Computed values

formula & space group & functional & result \\
\hline
tetragonal NbO$_{6}$ScTi & P4$_{2}$nm & DFT-r2SCAN & density 4.58 g/cm³; energy above competing phases 35 meV/atom; cohesive energy 6.89 eV/atom \\
Be2GeSe4 & I-4 & DFT-r2SCAN & mean energy of the longitudinal polar phonons 44 meV \\